Computed values

Task: estimate the r2SCAN+rVV10 result for (Al, Nb) co-doped CaTiO₃ perovskite (1 Al and 1 Nb on Ti sites per 8 f.u.) (lowest-energy configuration found, relaxed to zero stress, space group P1̄) (remark: not checked against measurements).
Answer: mean niobium–ligand distance 1.975 Å, shortest Nb–X bond (X = any bonded atom) 1.974 Å, effective co-ordination number of niobium 6, largest Nb displacement magnitude u_max from ideal positions 0.00 Å and largest O displacement magnitude u_max from ideal positions 0.53 Å